Simulation summary

With DFT-HSE06, we obtain for BaSrY2F10 (C2/m) a mean nearest-neighbour (NN) distance of strontium for a coordination number of 6 of 2.442 Å and a mean nearest-neighbour (NN) distance of barium for a coordination number of 6 of 2.681 Å.
Calculations on the strontium lead zirconium oxide SrPbZr3O8 (#8) with DFT-HSE06 yield a mean nearest-neighbour (NN) distance of strontium for a coordination number of 6 of 2.562 Å and a mean nearest-neighbour (NN) distance of lead for a coordination number of 6 of 2.638 Å.
Calculations on the strontium tin oxide Sr2Sn3O8 (#12) with DFT-r2SCAN yield a mean nearest-neighbour (NN) distance of strontium for a coordination number of 6 of 2.541 Å.